{"compound": "rhombohedral Ag2BrCl", "space_group": "R-3m, no. 166", "system": "ε_biax = +1.5% in the (0001) plane", "method": "GFN1-xTB (tight binding)", "strain energy E_s [meV atom⁻¹]": 0.688, "mean biaxial stress (tension positive) [GPa]": 0.328}
{"compound": "rhombohedral phosphorus(III) iodide (PI3)", "space_group": "R-3, no. 148", "system": "uniaxially strained by -1.5% along [1-100], zero transverse strain", "method": "LDA", "remark": "doubtful: this method may have relaxed the cell to another structure than the given one", "strain energy E_s [meV atom⁻¹]": 1.169, "uniaxial stress σ (positive in tension) [GPa]": -0.733}
{"compound": "orthorhombic AgCuO", "space_group": "Cmme, no. 67", "system": "uniaxially strained by +2% along [001], zero transverse strain", "method": "PBE", "strain energy E_s [meV atom⁻¹]": 1.326, "uniaxial stress σ (positive in tension) [GPa]": 1.252}
{"compound": "orthorhombic AsCu3S4", "space_group": "Pmn2_1, no. 31", "system": "ε_biax = +1% in the (001) plane", "method": "PBE+D3(BJ)", "strain energy E_s [meV atom⁻¹]": 1.735, "mean biaxial stress (tension positive) [GPa]": 1.560}
{"compound": "orthorhombic Ge2HfTi", "space_group": "Pmma, no. 51", "system": "[001] axis strained uniaxially by -3.6%", "method": "PET-MAD-S 1.6 (machine-learned potential)", "strain energy E_s [meV atom⁻¹]": 7.673, "uniaxial stress σ (positive in tension) [GPa]": -3.818}
{"compound": "VW", "space_group": "Cmmm", "system": "+1% biaxial strain in the (001) plane", "method": "r2SCAN", "remark": "doubtful: it includes the strain energy of another functional's geometry", "strain energy E_s [meV atom⁻¹]": -1.874}
{"compound": "delafossite AgLuO2", "system": "uniaxially strained by +1.5% along [11-20], zero transverse strain", "method": "PET-OMat-S (machine-learned potential)", "strain energy E_s [meV atom⁻¹]": 1.999, "uniaxial stress σ (positive in tension) [GPa]": 2.721}
{"compound": "cubic Ba2O6SnTi", "space_group": "Fm-3m, no. 225", "system": "ε_biax = +2% in the (001) plane", "method": "vdW-DF-C09", "strain energy E_s [meV atom⁻¹]": 10.72, "mean biaxial stress (tension positive) [GPa]": 6.127}
{"compound": "monoclinic AgAl3Cu", "space_group": "Cm, no. 8", "system": "[100] axis strained uniaxially by +0.8%", "method": "EAM (force field)", "remark": "doubtful: it relaxed to a cell whose proportions differ from the given one's by over 8%", "strain energy E_s [meV atom⁻¹]": 0.375, "uniaxial stress σ (positive in tension) [GPa]": 0.925}
{"compound": "MgZn4O5", "space_group": "R-3m", "system": "-1.5% biaxial strain in the (0001) plane", "method": "r2SCAN", "strain energy E_s [meV atom⁻¹]": 5.119, "mean biaxial stress (tension positive) [GPa]": -5.707}
{"compound": "hieratite (potassium silicofluoride)", "system": "uniaxially strained by +1.6% along [001], zero transverse strain", "method": "PBE+D3", "strain energy E_s [meV atom⁻¹]": -0.805, "uniaxial stress σ (positive in tension) [GPa]": 0.537}
{"compound": "monoclinic Pb4SSe2Te", "space_group": "C2/m, no. 12", "system": "uniaxially strained by +2% along [010], zero transverse strain", "method": "GFN1-xTB (tight binding)", "strain energy E_s [meV atom⁻¹]": 5.170, "uniaxial stress σ (positive in tension) [GPa]": 3.147}
{"compound": "trigonal HgS4Zn3", "space_group": "P3m1, no. 156", "system": "ε_biax = +0.75% in the (0001) plane", "method": "Stillinger-Weber (force field)", "strain energy E_s [meV atom⁻¹]": 0.912, "mean biaxial stress (tension positive) [GPa]": 0.937}
{"compound": "tetragonal bismuth oxyselenide (Bi2O2Se)", "space_group": "I4/mmm, no. 139", "system": "[001] axis strained uniaxially by +0.75%", "method": "PBE", "strain energy E_s [meV atom⁻¹]": 0.231, "uniaxial stress σ (positive in tension) [GPa]": 0.743}
{"compound": "trigonal Cl9CsW3", "space_group": "P-3, no. 147", "system": "ε_biax = +0.8% in the (0001) plane", "method": "r2SCAN", "strain energy E_s [meV atom⁻¹]": 0.050, "mean biaxial stress (tension positive) [GPa]": 0.168}
{"compound": "2H-elemental silicon", "system": "ε_biax = +1.2% in the (0001) plane", "method": "spline MEAM (force field)", "strain energy E_s [meV atom⁻¹]": 3.903, "mean biaxial stress (tension positive) [GPa]": 2.663}
{"compound": "Cu2CdSnO4", "space_group": "C2/m", "system": "+1% biaxial strain in the (001) plane", "method": "PBE+D3(BJ)", "strain energy E_s [meV atom⁻¹]": 1.834, "mean biaxial stress (tension positive) [GPa]": 2.017}
{"compound": "rhombohedral AlGaP2", "space_group": "R3m, no. 160", "system": "ε_biax = -0.75% in the (11-20) plane", "method": "PBEsol", "strain energy E_s [meV atom⁻¹]": 1.286, "mean biaxial stress (tension positive) [GPa]": -1.361}
{"compound": "orthorhombic tantalum(V) oxide (Ta2O5)", "space_group": "Cmmm, no. 65", "system": "ε_biax = -0.5% in the (100) plane", "method": "PET-MAD-S 1.6+D3(BJ) (machine-learned potential)", "strain energy E_s [meV atom⁻¹]": 1.043, "mean biaxial stress (tension positive) [GPa]": -2.467}
{"compound": "B1 caesium iodide", "system": "ε_biax = -1.5% in the (001) plane", "method": "PBEsol", "strain energy E_s [meV atom⁻¹]": 2.368, "mean biaxial stress (tension positive) [GPa]": -0.460}
{"compound": "hexagonal molybdenum mononitride (MoN)", "space_group": "P6_3/mmc, no. 194", "system": "ε_biax = +2% in the (0001) plane", "method": "rSCAN", "remark": "doubtful: it includes the strain energy of another functional's geometry", "strain energy E_s [meV atom⁻¹]": 7.770}
{"compound": "orthorhombic Cd8SSeTe6", "space_group": "Pmm2, no. 25", "system": "ε_biax = +1% in the (100) plane", "method": "PBE", "strain energy E_s [meV atom⁻¹]": 1.223, "mean biaxial stress (tension positive) [GPa]": 0.650}
{"compound": "hexagonal argentous oxide", "space_group": "P-3m1, no. 164", "system": "ε_biax = +3% in the (0001) plane", "method": "PET-MAD-S 1.6 (machine-learned potential)", "strain energy E_s [meV atom⁻¹]": 6.136, "mean biaxial stress (tension positive) [GPa]": 2.170}
{"compound": "rhombohedral Au2Ba3", "space_group": "R-3, no. 148", "system": "(0001)-plane biaxial strain: +2%, cell clamped out of plane", "method": "PBEsol", "remark": "doubtful", "strain energy E_s [meV atom⁻¹]": 3.407}
{"compound": "HfZrO4", "space_group": "P-4m2", "system": "+1.12% shear strain between [110] and [001]", "method": "SevenNet-0+D3(BJ) (machine-learned potential)", "strain energy E_s [meV atom⁻¹]": 0.049, "τ_shear [GPa]": 0.130}
{"compound": "orthorhombic MgO4Zn3", "space_group": "Pmm2, no. 25", "system": "ε_biax = -1% in the (001) plane", "method": "PET-OMat-S (machine-learned potential)", "strain energy E_s [meV atom⁻¹]": 0.862, "mean biaxial stress (tension positive) [GPa]": -1.130}
{"compound": "hexagonal Ge3Si", "space_group": "P-6m2, no. 187", "system": "uniaxially strained by +2% along [0001], zero transverse strain", "method": "PET-OMAD-S (machine-learned potential)", "strain energy E_s [meV atom⁻¹]": 4.035, "uniaxial stress σ (positive in tension) [GPa]": 2.849}
{"compound": "tetragonal CrN5Ti3Zr", "space_group": "I4mm, no. 107", "system": "ε_biax = -2.4% in the (001) plane", "method": "PET-OMat-S (machine-learned potential)", "strain energy E_s [meV atom⁻¹]": 21.45, "mean biaxial stress (tension positive) [GPa]": -14.87}
{"compound": "Mg2CdZnO4", "space_group": "P3m1", "system": "+2% biaxial strain in the (11-20) plane, other dimensions held", "method": "PBEsol", "strain energy E_s [meV atom⁻¹]": 8.243, "mean biaxial stress (tension positive) [GPa]": 4.954}
{"compound": "zinc-blende beryllium selenide", "space_group": "F-43m, no. 216", "system": "[110] axis strained uniaxially by -2%", "method": "MS2", "strain energy E_s [meV atom⁻¹]": 3.392, "uniaxial stress σ (positive in tension) [GPa]": -3.148}
{"compound": "orthorhombic Fe5Ni", "space_group": "Cmmm, no. 65", "system": "+2.25% shear, axes [100] and [010]", "method": "PET-OMat-S (machine-learned potential)", "strain energy E_s [meV atom⁻¹]": 0.742, "τ_shear [GPa]": 0.934}
{"compound": "trigonal BiGaO4", "space_group": "P3_121, no. 152", "system": "(0001)-plane biaxial strain: +3%, cell clamped out of plane", "method": "PBE", "strain energy E_s [meV atom⁻¹]": 2.478, "mean biaxial stress (tension positive) [GPa]": 1.069}